SnSrTeO6 (space group P312) by RPA@r2SCAN → formation enthalpy -2.01 eV/atom
Ag3Cs2H5 (space group C2/m) by optB88-vdW (remark: doubtful: it includes the strain energy of another functional's geometry) → formation enthalpy 0.01 eV/atom
ordered AlP0.25Sb0.75 (space group Amm2) by r²SCAN → formation enthalpy -0.33 eV/atom
SnNbSSe3 (space group P3m1) by HSE06+D3(BJ) → formation enthalpy -0.68 eV/atom
Ag2TeF6 (space group P-31m) by SevenNet-l3i5+D3(BJ) (machine-learned potential) → formation enthalpy -1.64 eV/atom
Ni2TiSi2 (space group I4/mmm) by r2SCAN+rVV10 → formation enthalpy -0.66 eV/atom
Ni5Hf (space group Cmmm) by RPA@r2SCAN → formation enthalpy -0.25 eV/atom
Cu3IrMg2 (space group R-3m) by r²SCAN → formation enthalpy -0.21 eV/atom
K2AcSbS4 (space group P2/m) by mBEEF → formation enthalpy -1.44 eV/atom
GaScIn2N4 (space group Cmmm) by GGA-PBEsol → formation enthalpy -0.39 eV/atom
YLa3S6 (space group P3m1) by GGA-PBEsol → formation enthalpy -2.15 eV/atom
Ru2WTi (space group Cmcm) by OFR2 (remark: doubtful: it includes the strain energy of another functional's geometry) → formation enthalpy -0.28 eV/atom
Y3In2Al (space group P4/mmm) by GGA-PBEsol → formation enthalpy -0.51 eV/atom
H2AlI5 (space group P1) by LDA → formation enthalpy -0.66 eV/atom
ordered K0.5Rb1.5Sr2BiAs (space group Imm2) by GGA-PBEsol → formation enthalpy -0.72 eV/atom
Nb2Cu (space group Fmmm) by HSE06 → formation enthalpy 0.05 eV/atom
Cd2RaAs2 (space group P-3m1) by SCAN → formation enthalpy -0.68 eV/atom
BSH (space group P21/m) by rVV10 → formation enthalpy -0.30 eV/atom
ZnNiCaSi2 (space group I-4m2) by PET-OMat-S (machine-learned potential) → formation enthalpy -0.46 eV/atom
ZnInGaGeN4 (space group Pm) by HSE06 → formation enthalpy -0.15 eV/atom
ordered Mg0.2Zn0.8S0.2Se0.8 (space group R3m) by HSE06 → formation enthalpy -0.98 eV/atom
MnLi5 (space group Cmmm) by LDA (remark: not the ground state; doubtful: it includes the strain energy of another functional's geometry) → formation enthalpy 0.37 eV/atom
Y2Zr4Pt5Rh (space group I4/mmm) by GGA-PBEsol → formation enthalpy -0.98 eV/atom
Zr3SnSTe7 (space group P3m1) by rVV10 → formation enthalpy -0.74 eV/atom